Calculated properties

## Ti₄Te₅S in C2/m, monoclinic, fixed Zr₄Te₅S cell
r2SCAN results
remark: doubtful: the result may have an error that comes from the set-up or the analysis
average distance from the Ti site to its first coordination shell: 2.739 angstrom

## Ti₄Te₅S₃ in Cm, monoclinic
r²SCAN+D3(BJ) results
average distance from the Ti site to its first coordination shell: 2.602 angstrom

## Ti2CoSb in P21/m
r2SCAN results
average distance from the Ti site to its first coordination shell: 2.481 angstrom